Compound & Space group & System & measured & Theory & Result \\
\hline
TaPtS2Se2 & P3m1 & Fe substituting for Ta, 1 in 4 & - & r2SCAN+rVV10 & density of states within about 0.4 eV of the Fermi level 0.183 states/eV per atom \\
NbMo6 & R-3m & (0001) surface, 12.7 Å film & - & DFT-PBEsol & density of states within about 0.2 eV of the Fermi level 0.922 states/eV per atom \\
Pr$_2$O$_2$S & P$\bar{3}$m1 & - & a = 3.974, c = 6.825 Å (hexagonal), density = 6.21 g/cm³ (293 K) & DFT-PBEsol & lattice constant a 3.882 Å; lattice constant c 6.678 Å; density 6.591 g/cm³; mean distance to the nearest neighbour 2.440 Å; shortest distance between two atoms 2.322 Å \\
V-Cr compound VCr$_8$ & I4/mmm & (100) slab, 17.0 Å thick film & - & DFT-r2SCAN & calculated band gap 0.00 eV \\